{"formula": "Ag1 N1 Sc2 Y1", "sg": "P4/mmm, tetragonal", "xc": "r2SCAN", "number of electrons in occupied 4d states per Y atom": 2.1, "centroid of the occupied Y 4d PDOS (EF = 0) [eV]": -2.03, "number of electrons in occupied 3d states per Sc atom": 1.7, "centroid of the occupied Sc 3d PDOS (EF = 0) [eV]": -1.89, "number of electrons in occupied 4d states per Ag atom": 9.7, "centroid of the occupied Ag 4d PDOS (EF = 0) [eV]": -4.83}
{"formula": "CsNaHfO3", "sg": "Cmcm", "xc": "r2SCAN", "magnitude of e²qQ/h at the Na site [MHz]": 1.18, "highest-frequency Na NQR line [MHz]": 0.599, "zz component of the Hf electric-field-gradient tensor in its principal axis system [×10²¹ V/m²]": -15.1, "asymmetry parameter η of the Hf EFG tensor": 1, "magnitude of e²qQ/h at the Hf site [MHz]": 1231, "highest-frequency Hf NQR line [MHz]": 235}
{"formula": "Ca2 P2 S6", "sg": "R3̄, rhombohedral", "xc": "r2SCAN+rVV10 shifted to the HSE06 gap", "ordinary-ray index of refraction at a wavelength of 589 nm": 2.36, "refractive index along the c axis at 589 nm": 2.14}
{"formula": "Ba1 Bi3 Cu1", "sg": "Pmn2₁, orthorhombic", "xc": "r2SCAN+rVV10", "C44 [GPa]": 9.7, "C55 [GPa]": 7.3, "C66 [GPa]": 5.7}